DFT results

Compound, Method, Remark, Result
hexagonal PdTe(10-11) on top of hexagonal CdSe(10-10), r²SCAN+rVV10 with HSE06 band edges, this method failed a lab check: a barrier's change between two metals on one substrate, Schottky barrier Φn 0.423 eV; Schottky barrier Φp 1.03 eV
Al(001) deposited on YOF(0001) (rhombohedral oxyfluoride structure), r²SCAN+rVV10 with HSE06 band edges, -, Schottky barrier Φn 2.29 eV
rhombohedral KLaTe2(01-12)/tetragonal CuGaS2(101) heterojunction, r²SCAN+rVV10 with HSE06 band edges, -, VBM of KLaTe2 relative to CuGaS2 -0.00402 eV; CBM of KLaTe2 relative to CuGaS2 -0.229 eV
I41/amd Sn(101) on R-3m B6O(10-11), r²SCAN+rVV10 with HSE06 band edges, this method failed a lab check: a barrier's change between two metals on one substrate, Schottky barrier Φn 1.86 eV; Schottky barrier Φp 0.948 eV
cubic PtAs2(100)/cubic Th3P4(100) heterojunction, r²SCAN+rVV10 with HSE06 band edges, -, CBM of PtAs2 relative to Th3P4 0.0928 eV
GeI2 on MoSi2N4, r²SCAN+rVV10 with HSE06 band edges, this method failed a lab check: barrier for holes, VBM of MoSi2N4 relative to GeI2 0.259 eV
2D heterostructure PbO/ZrS2, r²SCAN+rVV10, "unreliable, as it has next to no gap", areal binding energy 13.1 meV Å⁻²; d_int 3.41 Å; interfacial dipole -0.575 eV
monoclinic MgWO4(110) deposited on cubic Rb2TeCl6(110), r²SCAN+rVV10, -, work of separation W_sep 0.470 J/m²; shortest nearest-neighbor distance across the interface 2.40 Å; interfacial dipole 1.11 eV